Simulation summary

Tl3OI (space group P63/mmc) was studied in HSE06, where its theoretical band-gap energy equals 1.79 eV. MnCoP (space group Pnma) was studied in r2SCAN, where its Mn local moment equals 3.14 Bohr magnetons, its Co local moment equals 0.08 Bohr magnetons and its P local moment equals -0.07 Bohr magnetons.